Simulation summary

CoRhSi4 in P4/mmm by r2SCAN+rVV10 (remark: doubtful: it includes the strain energy of another functional's geometry) -> mixing enthalpy with respect to Fm-3m CoSi2 and Fm-3m RhSi2 -9.005 meV atom⁻¹
CoRh3Si8 in Pm-3m by HSEsol (remark: doubtful: it includes the strain energy of another functional's geometry) -> mixing enthalpy with respect to Fm-3m CoSi2 and Fm-3m RhSi2 -7.135 meV atom⁻¹